[hybrid DFT (HSE06)] BeSrI4 in I4_1/amd: calculated minimum vertical gap between the valence and conduction bands = 4.70 eV, calculated band gap with SOC = 4.42 eV
[hybrid DFT (HSE06)] Cd2HgO3 in R-3m: calculated minimum vertical gap between the valence and conduction bands = 1.48 eV
[hybrid DFT (HSE06)] AuAlF8 in P21: calculated minimum vertical gap between the valence and conduction bands = 3.69 eV
[hybrid DFT (HSE06)] rock-salt CaSe in Fm-3m: calculated minimum vertical gap between the valence and conduction bands = 4.03 eV, calculated band gap with SOC = 2.85 eV; vs observed: smallest direct gap = 4.9 eV (NaCl structure, 2 K, at X), band gap = 3.85 eV (NaCl structure, 2 K, indirect, X-Gamma)